{"compound": "PdPtLa₂Mg₄", "space_group": "Amm2", "system": "(010) face, film thickness 4.3 Å", "method": "WC", "remark": "doubtful", "density of states within about 0.2 eV of the Fermi level [states/eV per atom]": 0.594}
{"compound": "YTe₂", "space_group": "P4/nmm", "system": "(100) face, film thickness 19.7 Å", "method": "optPBE-vdW", "remark": "doubtful: it includes the strain energy of another functional's geometry", "surface energy [J/m2]": 0.45}